First-principles data

indium gallium aluminum phosphide InGa3Al2P6 [Cm, #8], +2.4% biaxial strain in the (100) plane, other dimensions held by DFT-PBE => hole effective mass (harmonic mean over directions) 0.228 m0, strain energy Es 13.45 meV/atom, direction-averaged in-plane stress σip (positive for tension) 4.007 GPa
ScGa2BP4 [Pm], at 4 GPa by RPBE => hole effective mass (harmonic mean over directions) 0.650 m0
ordered Hf0.25Zr0.5Ti0.25O2 [Pm, #6] by DFT-PBEsol => hole effective mass (harmonic mean over directions) 2.622 m0
Al4Te2SeS [P3m1] by PBE+D3(BJ) => hole effective mass (harmonic mean over directions) 0.398 m0
Y2S2Te [I41md] by DFT-PBE => hole effective mass (harmonic mean over directions) 1.675 m0
ordered WS1.25Se0.75 [Pm, #6], +3% biaxial strain in the (001) plane by DFT (LDA) => hole effective mass (harmonic mean over directions) 0.647 m0
gadolinium oxyselenide [P-3m1, #164] by DFT-PBE => hole effective mass (harmonic mean over directions) 0.650 m0, highest spin moment of any atom 6.770 Bohr magnetons
SiO2 [Fd-3m] by r²SCAN+D3(BJ) (remark: doubtful) => hole effective mass (harmonic mean over directions) 1.545 m0
ordered Ga0.875Al0.125P [P-4m2, #115], +2.4% biaxial strain in the (001) plane by PBEsol+D3(BJ) => hole effective mass (harmonic mean over directions) 0.212 m0
dipotassium disilicate [I41/a, #88] by PBE+D3(BJ) (remark: doubtful) => hole effective mass (harmonic mean over directions) 5.625 m0
yttrium scandium aluminum nitride YSc3AlN5 [Cm, #8] by vdW-DF => hole effective mass (harmonic mean over directions) 0.430 m0
ordered KCl0.5Br0.5 [C2/m, #12] by DFT-r2SCAN => hole effective mass (harmonic mean over directions) 1.751 m0
calcium zinc oxide CaZn3O4 [I-42m, #121], +1% uniaxial strain along [100], other dimensions held by DFT-r2SCAN => hole effective mass (harmonic mean over directions) 1.143 m0
3R-copper indium oxide, +0.5% biaxial strain in the (10-10) plane by DFT-PBEsol (remark: doubtful) => hole effective mass (harmonic mean over directions) 2.311 m0
Ca2HfZrO6 [P4/mmm] by DFT (LDA) (remark: doubtful) => hole effective mass (harmonic mean over directions) 1.260 m0
SnSi6C7 [R3m, #160], +3% uniaxial strain along [11-20] by DFT-PBE => hole effective mass (harmonic mean over directions) 0.609 m0, strain energy Es 11.86 meV/atom, stress along the uniaxial loading direction (positive for tension) 11.04 GPa